Crystal & Case & Functional & Remark & Solute segregation energy, referenced to a substitutional site in bulk Si (negative values favour segregation) [eV] \\
\hline
substitutional C at the Σ5 (210)[001] symmetric tilt grain boundary in diamond-structure Si & substituting for Si 1.9 Å from the boundary plane, charge state 0, 1 solute per 0.99 nm² & DFT-r2SCAN & not checked against measurements & -0.23 \\